{"compound": "rosiaite (PbSb2O6)", "method": "r²SCAN", "compression modulus [GPa]": 106}
{"compound": "Sc6As2PSe3", "space_group": "C2/m", "method": "r²SCAN", "compression modulus [GPa]": 90}
{"compound": "ZnRuNiZr", "space_group": "Pmmm", "method": "r²SCAN", "compression modulus [GPa]": 177}
{"compound": "Ni6CaP4", "space_group": "P-6m2", "method": "r²SCAN", "compression modulus [GPa]": 174}
{"compound": "Ni3Ge", "space_group": "I4/mmm", "method": "r²SCAN", "compression modulus [GPa]": 214}
{"compound": "Ca3InN3", "space_group": "Cmcm", "method": "r²SCAN", "compression modulus [GPa]": 79}
{"compound": "InZr4C2Se", "space_group": "P-6m2", "method": "r²SCAN", "compression modulus [GPa]": 140}
{"compound": "Ru2Sr2Si2B", "space_group": "C2/m", "method": "r²SCAN", "compression modulus [GPa]": 66}